First-principles data

In2AlN3 (space group P63mc), Ga substituting for Al (Ga_Al), site fraction 1/8
functional: r2SCAN+SOC
substitution energy E_sub: 1.70 eV

ZrSnS3Se (space group Pmn21), 2D sheet, layer number N = 1
functional: LDA
remark: doubtful: it includes the strain energy of another functional's geometry
E_form: -0.93 eV/atom

Zr7C3N4 (space group Cm), neutral C vacancy (V_C) (site 1 of 3), cell size N_atoms = 42
functional: r2SCAN+D3(BJ)
DOS within ~0.4 eV of EF: 0.259 states/eV per atom

W4Cr5 (space group I4/mmm)
functional: TM
DOS within ~0.4 eV of EF: 0.702 states/eV per atom

ZrCuGaGe (space group P4/nmm), Li substituting for Cu (Li_Cu), site fraction 1/8
functional: SOGGA
substitution energy E_sub: 0.05 eV

TiS3 (space group P21/m)
functional: DD-r2SCANH
calculated widest band gap in the vicinity of the Fermi level: 1.095 eV
calculated occupied-unoccupied gap: 1.095 eV
measured: band gap = 1.3 eV

Fe5Pt2Pd2Ni (space group P4mm), (110) slab, 3.7 Å thick film
functional: PBEsol
average nearest-neighbor distance ⟨dNN⟩: 2.472 Å
z_max − z_min of the slab's atomic positions: 1.901 Å
minimum nearest-neighbour distance: 2.318 Å

SrGa2Al (space group Pnma)
functional: r2SCAN+SOC
DOS within ~0.4 eV of EF: 0.288 states/eV per atom

InGa3N2Sb2 (space group Cm)
functional: MACE-MPA-0 (machine-learned potential)
E_form: 0.01 eV/atom

GaAlSb2 (space group I-42d)
functional: HSE06
calculated direct gap Eg,dir: 1.493 eV

A15 Nb3In, Au substituting for In (Au_In), with 25% gold
functional: r2SCAN
DOS within ~0.4 eV of EF: 1.188 states/eV per atom

Cd3ZnS2Se2 (space group P3m1), I substituting for Se (next to 4 Cd), 1 in 8
functional: PBEsol
calculated widest band gap in the vicinity of the Fermi level: 0.503 eV
calculated occupied-unoccupied gap: 0.000 eV